LDA gives the 2H-Si$_{0.5}$Ge$_{0.5}$ (11$\bar{2}$0) surface (slab thickness 5.8 Å, H-passivated) an EA of 2.76 eV. PBE predicts that the Ga1 In1 N3 Sc1 (11$\bar{2}$0) surface (P3m1) (9.5 Å thick film) has an EA of 4.39 eV.